{"compound": "BaCo4InO7", "space_group": "P1", "method": "r2SCAN+U shifted to the HSE06 gap", "refractive index at long wavelengths": 2.12, "electronic permittivity": 4.48, "refractive index at 589 nm": 2.17, "birefringence at long wavelengths": 0.056, "birefringence at 589 nm": 0.279, "onset of direct absorption at 1 per μm [eV]": 1.93}
{"compound": "TaNbCo2", "space_group": "P21/m", "method": "r²SCAN", "states at Fermi level with spin-orbit coupling [per eV per atom]": 0.41, "cohesive energy with spin-orbit coupling [eV/atom]": 5.89}